Formula  Symmetry  Case  Functional  Remark  Result
V2IrC  R-3m  -  DFT-PBEsol  -  E<sub>f</sub> -0.58 eV atom⁻¹
GaAlAsSb  P3m1  -  DFT-r2SCAN  -  average electron effective mass 0.15 m_e
Cd<sub>3</sub>Sc<sub>3</sub>As<sub>3</sub>SeS<sub>2</sub>  Cm  -  DFT-HSE06  -  E<sub>f</sub> -0.98 eV atom⁻¹
TiAu<sub>4</sub>Ag  C2/m  -  SevenNet-0 (machine-learned potential)  -  E<sub>f</sub> -0.23 eV atom⁻¹
MgCdGe<sub>2</sub>P<sub>4</sub>  I-4  constrained to the MgCdSi<sub>2</sub>P<sub>4</sub> lattice  DFT-PBEsol  -  theoretical bandgap energy 1.23 eV
Ta<sub>3</sub>Nb<sub>3</sub>Pt<sub>2</sub>  R32  -  DFT-HSE06  -  theoretical bandgap energy 0.00 eV
CaCo<sub>2</sub>SiSb  I4mm  (001) biaxial strain, ε = +1.2%  MACE-MPA-0 (machine-learned potential)  -  frequency of the lowest Γ-point optical mode (negative values denote imaginary frequencies) 124.4 cm-1
AuAgPb<sub>4</sub>  P4/mmm  -  DFT-PBEsol  -  mean atomic volume 27.4 Å³/atom
Mo<sub>2</sub>PtNi  Pmm2  constrained to the Mo<sub>2</sub>PtAg lattice  DFT-PBEsol  -  electrical resistivity at 300 K 29.2 μΩ·cm
HfZr2O6  Cm  -  SevenNet-l3i5 (machine-learned potential)  -  mean atomic volume 14.1 Å³/atom
Li2AgInCl6  R3  -  DFT-r2SCAN  -  E<sub>f</sub> -1.51 eV atom⁻¹
Zr<sub>2</sub>SSe<sub>2</sub>Te  Cm  under uniaxial strain of -1% in the [010] direction  rVV10  -  frequency of the lowest Γ-point optical mode (negative values denote imaginary frequencies) 61.07 cm-1
TiVWCo  Imm2  -  r²SCAN+rVV10  -  mean atomic volume 13.5 Å³/atom
Cr<sub>2</sub>RuIr<sub>5</sub>  I4/mmm  -  DFT (LDA)  doubtful: it includes the strain energy of another functional's geometry  energy relative to the composition-weighted average of CrIr<sub>3</sub> and CrRu<sub>3</sub> in their Pm-3m forms -12.49 meV per atom
CsScS<sub>2</sub>  P-3m1  -  DFT-PBEsol  -  frequency of the lowest Γ-point optical mode (negative values denote imaginary frequencies) 58.63 cm-1; mean electronic dielectric constant ε<sub>∞</sub> 6.125; direction-averaged lattice contribution to the thermal conductivity at 300 K 3.889 W m-1 K-1; κ<sub>lat</sub> ⊥ c at 300 K 4.481 W m-1 K-1; phonon thermal conductivity along the c-axis at 300 K 2.704 W m-1 K-1; direction-averaged lattice contribution to the thermal conductivity at 300 K with every element isotopically pure 3.896 W m-1 K-1
Ga2SeTe2  Cc  -1.5% biaxial strain in the (010) plane  DFT-PBEsol  -  mean atomic volume 28.3 Å³/atom